We ran r²SCAN+rVV10 on monolayer In2Se3-oct stacked on monolayer HfNI (remark: unreliable, as it has next to no gap) and found that its binding energy is 15.15 meV/Å² and its spacing is 3.645 Å.

We ran r²SCAN+rVV10 on WSi2N4 on MoTeS and found that its binding energy is 19.71 meV/Å², its spacing is 3.304 Å and its interface dipole is -0.124 eV.

We ran r²SCAN+rVV10 on monolayer WTe₂ stacked on monolayer W₀.₇₅Mo₀.₂₅Se₂ and found that its binding energy is 17.36 meV/Å², its spacing is 3.736 Å and its interface dipole is -0.032 eV.

We ran r²SCAN+rVV10 on monolayer ZrSeS stacked on monolayer MoS₂ and found that its binding energy is 15.55 meV/Å², its spacing is 3.369 Å and its interface dipole is 0.013 eV.

When monolayer HfS₂ stacked on monolayer WSTe is calculated with r²SCAN+rVV10 (remark: unreliable, as it has next to no gap), the binding energy is 16.78 meV/Å², the spacing is 3.625 Å and the interface dipole is 0.638 eV.

When monolayer WTeSe stacked on monolayer MoS₂ is calculated with r²SCAN+rVV10, the binding energy is 17.72 meV/Å², the spacing is 3.449 Å and the interface dipole is -0.041 eV.

When monolayer BiBrTe stacked on monolayer MoSi₂N₄ is calculated with r²SCAN+rVV10, the binding energy is 14.64 meV/Å², the spacing is 3.555 Å and the interface dipole is 0.115 eV.

When monolayer W₀.₂₅Mo₀.₇₅Se₂ stacked on monolayer WTeSe is calculated with r²SCAN+rVV10, the binding energy is 17.45 meV/Å², the spacing is 3.535 Å and the interface dipole is 0.001 eV.

When MgAl2S4 on ZrS3 is calculated with r²SCAN+rVV10, the binding energy is 14.19 meV/Å², the spacing is 3.417 Å and the interface dipole is -0.034 eV.

When PtTe2 on PtS2 is calculated with r²SCAN+rVV10, the binding energy is 14.77 meV/Å², the spacing is 3.545 Å and the interface dipole is -0.197 eV.

When monolayer HfS₃ stacked on monolayer GeS is calculated with r²SCAN+rVV10, the binding energy is 16.74 meV/Å², the spacing is 3.333 Å and the interface dipole is -0.066 eV.

We ran r²SCAN+rVV10 on GaS on HfSSe and found that its binding energy is 13.32 meV/Å², its spacing is 3.454 Å and its interface dipole is -0.075 eV.

When PtSe2 on GaTe is calculated with r²SCAN+rVV10, the binding energy is 12.94 meV/Å², the spacing is 3.658 Å and the interface dipole is 0.127 eV.

When monolayer WSi₂N₄ stacked on monolayer W₀.₅Mo₀.₅Te₂ is calculated with r²SCAN+rVV10, the binding energy is 18.56 meV/Å², the spacing is 3.60 Å and the interface dipole is -0.162 eV.

When monolayer MoTeSe stacked on monolayer PbI₂ is calculated with r²SCAN+rVV10, the binding energy is 11.79 meV/Å², the spacing is 3.631 Å and the interface dipole is 0.081 eV.

We ran r²SCAN+rVV10 on monolayer MoTe₂ stacked on monolayer BiBrTe and found that its binding energy is 14.03 meV/Å², its spacing is 3.796 Å and its interface dipole is -0.033 eV.